We ran r²SCAN on the Hf-Zr-W compound HfZrW<sub>4</sub> [F-43m] and found that its electron-phonon interaction constant lambda is 0.206 and its electron MFP at 300 K is 16.77 nm.
We ran RPA@r²SCAN on hafnium zirconium oxide (Hf<sub>2</sub>Zr<sub>2</sub>O) [P-3m1] and found that its ΔH<sub>f</sub> is -1.03 eV per atom.
We ran GGA-PBEsol on Pb<sub>3</sub>S<sub>2</sub>Se [P-3m1] and found that its V/N is 26.6 Å³ per atom.
When W<sub>3</sub>Nb<sub>2</sub>C<sub>2</sub>N<sub>3</sub> [P-6m2] is calculated with SCAN, the N(E) within ~0.2 eV of E<sub>F</sub> is 0.233 states/eV per atom.
In experiments on TaAl (phase not stated), the formation enthalpy is -19.2 kcal/mol (298 K). When the Ta-Al compound TaAl [P2<sub>1</sub>/m] is calculated with MS-B86bl, the ΔH<sub>f</sub> is -0.23 eV per atom.
We ran GGA-PBEsol on Sc4PAsBi2 [P2/m] and found that its bulk modulus B<sub>0</sub> is 80 GPa.
When Ra<sub>4</sub>TeSeF<sub>4</sub> [Cmmm] is calculated with GGA-PBEsol, the bulk modulus B<sub>0</sub> is 41 GPa.
When Pb<sub>3</sub>SnSe<sub>2</sub>Te<sub>2</sub> [Fmm2] is calculated with M06-SX, the theoretical E<sub>g</sub> is 0.49 eV.
When yttrium iron phosphide (YFe<sub>2</sub>P<sub>2</sub>) [I4/mmm] is calculated with GGA-PBEsol, the N(E) within ~0.2 eV of E<sub>F</sub> is 0.444 states/eV per atom, the G<sub>VRH</sub> is 125.1 GPa, the E<sub>Hill</sub> is 301.4 GPa, the C<sub>11</sub> is 366.9 GPa, the C<sub>12</sub> is 116.9 GPa and the C<sub>13</sub> is 95.23 GPa.
We ran rVV10 on SnTeHBr [R3m] and found that its N(E) within ~0.2 eV of E<sub>F</sub> is 0.392 states/eV per atom and its average Fermi velocity is 6.425 10⁵ m/s.
When CuScOTe [P4/nmm] is calculated with PET-OMat-S (machine-learned potential), the G<sub>VRH</sub> is 25.35 GPa, the E<sub>Hill</sub> is 68.36 GPa, the C<sub>11</sub> is 146.0 GPa, the C<sub>12</sub> is 51.64 GPa, the C<sub>13</sub> is 41.78 GPa and the C<sub>33</sub> is 119.2 GPa.
We ran rev-vdW-DF2 on Cu2ZnGeTe4 [I-42m] and found that its V/N is 28.4 Å³ per atom.
When PbSi4C [Imm2] (-1.2% uniaxial strain along [010]) is calculated with HSE (remark: without LO-TO splitting), the maximum zone-center phonon frequency (no LO-TO splitting) is 663 cm^-1.
When Li2MgZnAs2 [P-4m2] (2 + 2 superlattice) is calculated with GGA-PBEsol, the mean κ<sub>lat</sub> (T = 300 K) is 4.837 W m-1 K-1, the κ<sub>L</sub> perpendicular to c at 300 K is 5.355 W m-1 K-1, the lattice thermal conductivity κ<sub>L</sub> along c at 300 K is 3.801 W m-1 K-1 and the average κ<sub>L</sub> at 300 K (isotopically pure) is 4.941 W m-1 K-1.
We ran PET-OMAD-S (machine-learned potential) on CdMg3O4 [Cmmm] and found that its V/N is 10.4 Å³ per atom.
We ran PET-MAD-S 1.6 (machine-learned potential) on radium strontium calcium bromide (Ra<sub>2</sub>SrCaBr<sub>8</sub>) [C2/m] and found that its highest zone-center phonon frequency of the computed cell is 146.3 cm^-1 and its RaSrBr<sub>4</sub>–RaCaBr<sub>4</sub> mixing energy (R-3m endmembers as reference) is 0.299 meV per atom.
When 3R-ZrCl2 [R3m] is calculated with TPSSh, the theoretical E<sub>g</sub> is 1.37 eV.
We ran r²SCAN on RbLi2BiCl6 [R-3] and found that its mean high-frequency relative permittivity is 2.711, its directionally averaged long-wavelength refractive index is 1.647 and its refractive index difference n<sub>e</sub> − n<sub>o</sub> is -0.162.
We ran HSE on BaMgB2O5 [C2] (-0.5% biaxial strain in the (100) plane) and found that its theoretical E<sub>g</sub> is 6.11 eV.
We ran GGA-PBEsol on Na<sub>4</sub>Br<sub>3</sub>Cl [Pm-3m] and found that its V/N is 25.2 Å³ per atom.
We ran r²SCAN on GaScIn2N4 [I4/mmm] (at 8 GPa) and found that its theoretical E<sub>g</sub> is 1.47 eV.
When tin silicide (SnSi<sub>7</sub>) [R3m] (-3% (0001) biaxial strain) is calculated with GFN1-xTB (tight binding), the total energy per atom referenced to zero strain is 20.26 meV per atom and the mean in-plane stress σ<sub>∥</sub> (positive = tensile) is -4.701 GPa.
We ran HSE12s on Al<sub>3</sub>GaN<sub>3</sub>P [Amm2] (external pressure of 6 GPa) and found that its theoretical E<sub>g</sub> is 0.29 eV.
When lead vanadium oxide (Pb<sub>2</sub>VO<sub>4</sub>) [I4/mmm] is calculated with r²SCAN (remark: without LO-TO splitting), the maximum zone-center phonon frequency (no LO-TO splitting) is 526 cm^-1.
When the Nb-Al-Mo compound Nb<sub>2</sub>AlMo [P4/mmm] is calculated with HSE, the N(E) within ~0.2 eV of E<sub>F</sub> is 0.532 states/eV per atom and the average Fermi velocity is 3.818 10⁵ m/s.
We ran WC on Sc2O2S [P-3m1] and found that its orientationally averaged effective hole mass (harmonic average) is 0.695 m₀.
When magnesium zinc telluride (MgZnTe<sub>2</sub>) [P-4m2] is calculated with PBEsol on HSE06 bands+SOC, the isotropically averaged electron mobility μ<sub>e</sub> at 300 K is 600.8 cm²/Vs, the ab-plane electron mobility μ<sub>e</sub> at T = 300 K is 607.6 cm²/Vs, the c-axis electron mobility at 300 K is 587.1 cm²/Vs, the mean mobility of electrons parallel to the strained plane at T = 300 K is 597.4 cm²/Vs, the electron drift mobility at 300 K, perpendicular to the strain plane is 607.6 cm²/Vs and the μ<sub>h</sub> (300 K, directional average) is 59.34 cm²/Vs.
We ran PET-OMAD-S (machine-learned potential) on indium gallium antimonide (InGa<sub>5</sub>Sb<sub>6</sub>) [P31m] and found that its V/N is 29.5 Å³ per atom.
When niobium digermanide [I4/mmm] is calculated with PET-OMat-S (machine-learned potential), the G<sub>VRH</sub> is 80.53 GPa, the E<sub>Hill</sub> is 199.2 GPa, the C<sub>11</sub> is 178.7 GPa, the C<sub>12</sub> is 127.5 GPa, the C<sub>13</sub> is 67.50 GPa and the C<sub>33</sub> is 253.1 GPa.
When the Mg-Fe-Pt compound MgFePt<sub>2</sub> [P4/mmm] ((001) in-plane biaxial strain of +1%, no out-of-plane cell relaxation) is calculated with DFT-LDA, the N(E) within ~0.2 eV of E<sub>F</sub> is 0.553 states/eV per atom, the average Fermi velocity is 4.690 10⁵ m/s, the degree of spin polarisation around E<sub>F</sub> is -48.62 % and the maximum local spin moment is 2.986 μ_B.
We ran PET-MAD-S 1.6 (machine-learned potential) on In4PN3 [Cm] and found that its ΔH<sub>f</sub> is -0.05 eV per atom.
We ran r²SCAN on AuCd-type PtMo (-2.4% (010) biaxial strain) and found that its N(E) within ~0.2 eV of E<sub>F</sub> is 0.700 states/eV per atom, its average Fermi velocity is 3.745 10⁵ m/s, its total energy per atom referenced to zero strain is 34.92 meV per atom and its mean in-plane stress σ<sub>∥</sub> (positive = tensile) is -15.06 GPa.